Simulation summary

formula & case & functional & remark & total electron-impact ionization cross section at 70 eV [Å²] & total electron-impact ionization cross section at 100 eV [Å²] & total electron-impact ionization cross section at 200 eV [Å²] & total electron-impact ionization cross section at 500 eV [Å²] & total electron-impact ionization cross section at 1000 eV [Å²] \\
\hline
gaseous NbFCl & name: chlorofluoroniobium & binary-encounter-Bethe (BEB) theory on G0W0 levels//ωB97X-D3(BJ) & not checked against measurements & 9.88 & 9.64 & 7.75 & 4.63 & 2.83 \\
gaseous TiCpCl3 & name: trichloro(cyclopentadienyl)titanium & binary-encounter-Bethe (BEB) theory on G0W0 levels//ωB97X-D3(BJ) & not checked against measurements & 25.3 & 24.4 & 19.1 & 11.1 & 6.71 \\
gaseous Mo(NH2)3 & name: triamidomolybdenum & binary-encounter-Bethe (BEB) theory on G0W0 levels//ωB97X-D3(BJ) & not checked against measurements & 15.5 & 15.0 & 12.0 & 7.04 & 4.27 \\
gaseous MoO2(NMe2) & name: (dimethylamido)dioxomolybdenum & binary-encounter-Bethe (BEB) theory on G0W0 levels//ωB97X-D3(BJ) & not checked against measurements & 16.0 & 15.9 & 13.1 & 7.92 & 4.86 \\
gaseous RhH3 & name: rhodium trihydride & binary-encounter-Bethe (BEB) theory on G0W0 levels//ωB97X-D3(BJ) & not checked against measurements & 8.48 & 8.21 & 6.59 & 3.94 & 2.41 \\
gaseous GeCl3(NEtMe) & name: trichloro(ethylmethylamino)germane & binary-encounter-Bethe (BEB) theory on G0W0 levels//ωB97X-D3(BJ) & not checked against measurements & 24.0 & 23.1 & 18.0 & 10.4 & 6.22 \\
gaseous ReCl3 & name: rhenium trichloride & binary-encounter-Bethe (BEB) theory on G0W0 levels//ωB97X-D3(BJ) & not checked against measurements & 15.8 & 15.1 & 11.7 & 6.75 & 4.06 \\
gaseous MoOCl(OiPr) & name: chloro(isopropoxo)oxomolybdenum & binary-encounter-Bethe (BEB) theory on G0W0 levels//ωB97X-D3(BJ) & not checked against measurements & 19.9 & 19.6 & 15.8 & 9.45 & 5.76 \\
gaseous TeCl(NEt2) & name: chloro(diethylamido)tellurium & binary-encounter-Bethe (BEB) theory on Hartree-Fock orbitals with an ωB97M-V threshold & not checked against measurements & 20.5 & 19.7 & 15.3 & 8.83 & 5.31 \\
gaseous SnH(vinyl) & name: hydrido(vinyl)tin & binary-encounter-Bethe (BEB) theory on G0W0 levels//ωB97X-D3(BJ) & not checked against measurements & 10.4 & 9.68 & 7.18 & 4.01 & 2.38 \\
gaseous SeHPh & name: hydrido(phenyl)selenium & binary-encounter-Bethe (BEB) theory on G0W0 levels//ωB97X-D3(BJ) & not checked against measurements & 18.8 & 17.9 & 13.8 & 7.92 & 4.76 \\
gaseous SePhCl & name: chloro(phenyl)selenium & binary-encounter-Bethe (BEB) theory on Hartree-Fock orbitals with an ωB97M-V threshold & not checked against measurements & 19.4 & 18.6 & 14.5 & 8.35 & 5.03 \\